- SrPtAs in No. 194: r2SCAN resistivity times mean free path, ρλ (along c) 94.75 10⁻¹⁶ Ω m²
- Fe2CoGe in No. 123, +0.5% (100) biaxial strain: PBEsol+DMFT largest lasting moment of a d shell in the paramagnet 2.010 μB, largest instantaneous moment of a d shell 2.430 μB
- Sc2YN3 in No. 71: M11-L hole mass (harmonic mean over directions) 0.407 m_e
- TiRuPt in No. 194: PBEsol resistivity at 300 K 31.3 μΩ cm